Simulation summary

rutile TiO2 in P4_2/mnm, #136, manganese on the titanium site (Mn_Ti), total magnetic moment 4 μB for q = -1 and 5 μB for q = -2; r2SCAN (remark: depends on the cell's size); ΔQ (-1/-2): 1.82 amu^½ Å; max. atomic displacement, -1/-2: 0.14 Å
subsurface interstitial S under the Si-terminated TaSi2(10-12) surface, 1.0 S atoms/nm², most stable site 2.15 to 4.3 Å deep; rev-vdW-DF2 (remark: a host atom moved far off its site; metastable, as a structure with a displaced host atom lies over 1 eV lower); S z-coordinate relative to the top atoms of the clean slab (positive towards vacuum): -3.81 Å; nearest-neighbor S–Si distance: 2.17 Å; nearest-neighbor S–Ta distance: 2.25 Å; partial charge on S from Bader analysis: -1.33 e
gas-phase ion-pair formation e⁻ + TaCl3(OiPr)2 → TaCl2(OiPr)2⁺ + Cl⁻ + e⁻; ωB97M-V//ωB97X-D3(BJ) (remark: not checked against measurements); 0 K thermochemical threshold energy: 6.13 eV
monoclinic ZrO2, complex of germanium on the zirconium site and niobium on the zirconium site (Ge_Zr–Nb_Zr), charge -2, spin 1/2, about C1 symmetry, nucleus: Zr with 7 O at 2.05 to 2.28 Å, 3.42 Å from the atom with the most spin; r2SCAN on HSE06 geometries (remark: not checked against measurements); ⁹¹Zr quadrupole coupling constant CQ: -22.6 MHz
reaction HI* → H* + I* on Ru(0001) precovered with 2.5 acac per nm², 1.59 nm² cell, acac: acetylacetonate; RPBE//rev-vdW-DF2 (remark: the layer rearranges into a higher form than its reference, and a lower one may exist; a lower path, on which other bonds change too, may exist; any barrier to entering the layer is left out; the saddle is mainly another motion than the bond's breaking); transition-state energy referenced to the vapor-phase reactant: 0.71 eV
shorted metal-ferroelectric-metal structure of Pca2_1 ZrO2(111) with Co(0001) as top and bottom electrodes, film thickness: 6 cation planes, electrodes: hcp Co strained to the film, interfaces: abrupt, single domain, P reference: cubic fluorite; PBEsol on r2SCAN+rVV10 geometries (remark: the same calculation in HSE06 missed its lab check; an electrode reconstructed); n-type Schottky barrier with polarisation pointing away from the interface: 1.21 eV; electron Schottky barrier height with polarization pointing toward the interface: 1.23 eV; φBp at the interface where P points from the electrode into the film: 2.59 eV; hole SBH at the interface on the head side of the polarization vector: 2.57 eV
AlN(0001) slab with three F adatoms per four first-layer Al atoms, C atom (bonded to 3 H and Ga, and to Al of the surface; C-Ga 2.10 Å, C-surface Al 2.08 Å) of intact adsorbed GaMe3, coverage 1.00 × 10¹⁴ cm⁻²; r2SCAN ΔSCF on r2SCAN+rVV10 geometries (remark: its lab check passed, but had no case like this; the slab has an unscreened polarization field; the slab's own field lowers the top's lines by roughly 0.55 eV against the substrate's; at best metastable, as a reacted form is lower; a bond of the surface opens); EB(C 1s) (adsorbate-free surface E_vac = 0, calibrated to one experimental line): 289.78 eV
the reaction Al(CH3)2Cl2* + NiCl* → Al(CH3)Cl2* + Ni(CH3)Cl* on Al-terminated Ni2Al3(10-11); optB88-vdW//rev-vdW-DF2 (remark: this method puts whole depositions too far uphill); ΔrE for separately adsorbed species: -0.36 eV
gas-phase abstraction Rh(EtCp)(chd) + Br → Rh(cyclo[CH2CHCHCHCHCH])(EtCp) + HBr, chd: 1,3-cyclohexadiene; PW6B95-D3(BJ)//ωB97X-D3(BJ) (remark: the same calculation in ωB97M-V missed its lab check on activation energies; the saddle lies below the separated products); doublet TS enthalpy relative to isolated reactants (T = 298 K): -33.6 kJ mol⁻¹
layered hexagonal Al0.75Sc0.25N held planar, containing substitutional oxygen on 6.25% of anion sites compensated by vacancies on 2.08% of cation sites, epitaxially strained to the (0001) plane of the wurtzite phase at +1% biaxial strain, single Al35Sc12N45O3 SQS; r2SCAN+rVV10; cell volume per cation: 20.24 Å^3; ratio of the c to the a lattice parameter: 1.357; σ∥ (mean in-plane stress, tensile positive): -20.5 GPa
rutile SnO2, bismuth on the tin site (Bi_Sn), charge 0, spin 1/2, about D2h symmetry, nucleus: Sn with 6 O at 2.05 to 2.08 Å, 3.25 Å from the atom with the most spin, mean of 2 alike; HSE06 (remark: the isotropic part lacks core polarization); A(¹¹⁹Sn) principal value (smallest in magnitude): -141 MHz; A(¹¹⁹Sn) principal value (middle in magnitude): -143 MHz; A(¹¹⁹Sn) principal value (largest in magnitude): -144 MHz
amorphous In-Ga mixed oxide with a molar In-to-Ga ratio of 1:2, O atom (bonded to 1 In and 2 Ga; 2.48 Å from the defect) at interstitial H (charge -1; as H on metal; nearest metals Ga at 1.6 Å, Ga at 1.8 Å, Ga at 2.9 Å, Ga at 3.1 Å and In at 3.2 Å); r2SCAN (remark: not checked against measurements; a learned potential made the glass; usually not the lowest form at this charge; includes a lasting rearrangement of the glass; without the cell's charged background, about 0.2 eV higher per unit of positive charge; with the core hole its sign may differ); ΔEB(O 1s, initial state) with respect to the pristine-film O average: -0.73 eV; ΔEB(O 1s, initial state) with respect to the same site in the defect-free cell: -0.27 eV
SiH(CH3)3* → Si(CH3)3* + H* on Mo(110) already carrying 4.5 × 10¹⁴ N(CH3)2/cm², in-plane cell area 1.12 nm²; r2SCAN+rVV10//rev-vdW-DF2 (remark: the same calculation in rev-vdW-DF2 missed its lab check on clean surfaces' barriers; the layer rearranges into a higher form than its reference, and a lower one may exist; the clean surface's value is doubtful); transition-state destabilization relative to the clean surface, both energies referenced to the gas (positive = less stable): 1.20 eV
AlH(CH3)2(ads) → Al(CH3)2(ads) + H(ads) on Al/Cu-terminated θ-CuAl2(101); harmonic transition-state theory on r2SCAN+rVV10//rev-vdW-DF2 (remark: the same calculation in rev-vdW-DF2 missed its lab check on barriers; it probably has a faster way to split); decadic logarithm of the forward rate coefficient in s⁻¹ at 200 °C: 12.7; decadic logarithm of the forward rate coefficient in s⁻¹ at 300 °C: 12.9; decadic logarithm of the forward rate coefficient in s⁻¹ at 400 °C: 13.0; log10 of the reverse reaction rate per site in s⁻¹ at unit coverages and 300 °C: 10.6; reactive sticking coefficient at 300 °C (log10): 0.0
amorphous oxide with a metal composition of In:Ga:Zn = 4:1:1, O atom (bonded to 3 In at 2.03 to 2.13 Å) (the higher in coupling of 2 such), sample 7, generated by quenching, no defect introduced; LAK on r2SCAN geometries (remark: such values missed their lab check; a learned potential made the glass); ¹⁷O quadrupolar coupling constant C_Q: 5.33 MHz
amorphous Ga-Zn mixed oxide with a molar Ga-to-Zn ratio of 5:1, Ga atom (bonded to 5 O at 1.88 to 2.05 Å), sample 7, generated by quenching, no defect introduced; LAK on r2SCAN geometries (remark: such values missed their lab check; a learned potential made the glass); ⁷¹Ga C_Q: 18.8 MHz
interstitial H near the interface of ZrO2/SiO2 on Si(001), second SiO2/ZrO2 interface (3), 2.7 Å into the amorphous SiO2, coordinated to 1 O at q = +1, to 1 Si at q = -1; HSE06 (remark: one site in one model); net spin moment of the cell at charge -1: 0.00 Bohr magnetons; H–Si bond length, the shortest bond of the H atom, in charge state -1: 1.451 Å; q_IAO(H), charge state -1: -0.16 e
4H-SiC in P63mc, S on C's site next to a vacancy of C, 4H polytype, charge +1, spin 1/2, on the hexagonal site of C and the quasi-cubic site of C, about Cs symmetry, nucleus: Si with 3 C at 1.88 to 1.91 Å, with the most spin, mean of 2 alike; PBEsol on HSE06 geometries; Voronoi atomic spin population ρ: 0.199 electrons
orthorhombic (oIII, Pca2_1) ZrO2 with 1.56% of its oxygen sites left vacant without charge compensation, (111) film, biaxial strain of -2%, Zr32O63 cell, uniform switching in which the structure passes through the tetragonal phase; r2SCAN+rVV10 (remark: not checked against measurements); polarization reversal barrier: 32.7 meV per formula unit; energy offset of the reversed-polarization state from the starting state, without dopant migration: -1.7 meV per formula unit; spontaneous polarization Ps (half the switched charge along c): 59.3 μC/cm²; out-of-plane spontaneous polarisation: 35.4 μC/cm²
fluorinated monoclinic HfO2(-111), with 18.3 F per nm², C atom (bonded to 3 H and N; 5.7 Å above the adsorbate-free surface's top heavy atom; one of 5 alike) of intact adsorbed HfCp(NMe2)3, coverage 0.76 per nm²; r2SCAN on r2SCAN+rVV10 geometries (remark: the surface is metastable, as it has a lower form; a bond of the surface opens); C Bader charge (ground state): 0.36 e; C Bader charge (core-hole state, incl. hole charge): -0.76 e; adsorbate Bader electron gain in the core-hole state (overstates charge transfer): 0.09; full span of initial-state C 1s XPS shifts within the set of like atoms (highest − lowest): 0.67 eV
Si(OCH2)(OCH3)3 + H2O abstraction channel of the gas-phase Si(OCH3)4 + OH reaction; transition-state theory with Eckart tunneling on r2SCAN-D4//ωB97X-D3(BJ) (remark: overstated, as the saddle lies below the reactants); log10 of the high-pressure-limit rate constant (cm³ molecule⁻¹ s⁻¹) at 100 °C: -9.3; log10 of the high-pressure-limit rate constant (cm³ molecule⁻¹ s⁻¹) at 200 °C: -9.3; log10 of the high-pressure-limit rate constant (cm³ molecule⁻¹ s⁻¹) at 300 °C: -9.5; log10 of the high-pressure-limit rate constant (cm³ molecule⁻¹ s⁻¹) at 400 °C: -9.8
Au/Nb(100) (single adatom); RPBE (remark: the same calculation in r2SCAN+rVV10 missed its lab check on barriers); ΔE_hop, easy direction: 0.442 eV
O vacancy with added S near the HfO2/Si(001) interface, 0.3 Å inside the amorphous HfO2 layer from interface 1, the top (001) Si face; HISS (remark: one site in one model; a lower structure may be missing; includes a wider rearrangement of the stack; not checked against measurements); detachment energy of sulfur as a free atom, with the charge state staying at +2: 6.36 eV
solid Lu(C13H32N3Si2)(hmds)2 (C13H32N3Si2 has SMILES CC(C)N=C([N-]C(C)C)N([Si](C)(C)C)[Si](C)(C)C), molecular crystal, space group P21/c, 4 formula units per primitive cell, hypothetical packing copied from the Ce analogue; r2SCAN-D4//rev-vdW-DF2 (remark: the same calculation in rev-vdW-DF2 missed its lab check on differences between like compounds); magnitude of the static lattice energy (vibrations neglected): 138.8 kJ mol⁻¹; latent heat of sublimation at 298 K, estimated by subtracting 2RT from the static energy: 133.9 kJ mol⁻¹; DFT-D4 dispersion term in the electronic sublimation energy: 112.3 kJ mol⁻¹
amorphous InGaZnO4 with 6.9 OH per nm², Cl atom (in BCl; bonded to B) of the adsorbed product of the step O-H* + O-BCl2* → (O)2BCl* + HCl (earlier: BCl3 binds at O-H and loses Cl as HCl), coverage 0.86 per nm²; PBEsol ΔSCF on r2SCAN+rVV10 geometries (remark: not checked against measurements; one small patch, and a learned potential made the glass; the surface is metastable, as it has a lower form; the product may have lower forms); Cl 2p3/2 XPS chemical shift referenced to the Cl atom bonded to B in the free BCl3 molecule: -2.87 eV
single V adatom on the Pt(100) surface; r2SCAN+rVV10 (remark: functionals disagree on its spin); energy change upon incorporation by exchange with a surface atom: 0.060 eV
clean (111) surface of copper, C atom (bonded to 3 H and C; one of 3 alike) of intact adsorbed AsH2(tBu), coverage 1.14 × 10¹⁴ cm⁻²; r2SCAN ΔSCF on r2SCAN+rVV10 geometries (remark: its lab check passed, but had no case like this; the hole is probably overscreened in this small cell); binding energy of the C 1s photoemission line (zero at the Fermi level, calibrated using one measured line): 284.90 eV
wurtzite ZnO in P6_3mc, #186, complex of sodium on the zinc site and sodium on the zinc site (Na_Zn–Na_Zn), charge -1, spin 1/2, about Cs symmetry, nucleus: Na with 4 O at 2.14 to 2.27 Å, part of the defect, 2.27 Å from the atom with the most spin; DD-PBE0 on HSE06 geometries; CQ(²³Na): 5.35 MHz; Voronoi atomic spin population ρ: 0.006 electrons
reaction Ir(hfac)(CO)2* → Ir(hfac)(CO)* + CO* on Ir(111) precovered with 4.3 C2H5 per nm², 1.61 nm² cell, hfac: hexafluoroacetylacetonate; RPBE//rev-vdW-DF2; transition-state destabilization relative to the clean surface, both energies referenced to the gas (positive = less stable): 1.49 eV
isolated slab of 6 cation layers cleaved from bulk rutile TiO2 (P42/mnm) along the (110) plane, 2x1 cell, bare film, Al-doped at 1 Ti sites with 1 interstitial H, cell area 38 Å², dopants in the 2nd cation layer; r2SCAN+rVV10 (remark: this method missed its lab check); Al segregation energy ΔE_seg (mid-film reference, negative when energetically preferred): -0.173 eV per Al
a-ZrSiO4, reaction Si-O + H2 → Si-H + H-O of one molecule with one Si-O bond, single site chosen for a low-energy product: bond length 1.67 Å, Si under attack bound to 4 O, departing O bound to 1 Si and 2 Zr with angles of 98° and 105° to that bond; rev-vdW-DF2 on r2SCAN+rVV10 geometries (remark: not checked against measurements; a learned potential made the glass; the search is unsure in glasses with a metal); energy of the pre-reaction complex relative to the gas-phase molecule and the bare glass: -0.04 eV
amorphous In-Ga-Zn oxide (In:Ga:Zn = 2:1:3), In atom (with a share of the trapped electrons; neighbours O at 2.12, 2.14, 2.14 and 2.25 Å; nearest metal In at 3.18 Å; 2.01 Å from the defect) at an O vacancy (charge 0; the missing O was bonded to 3 In; nearest metals In at 1.9 Å, In at 2.0 Å, In at 2.6 Å, Ga at 2.7 Å and Ga at 3.2 Å); r2SCAN (remark: a learned potential made the glass); Δns in the atomic sphere relative to the same atom without the defect: 0.07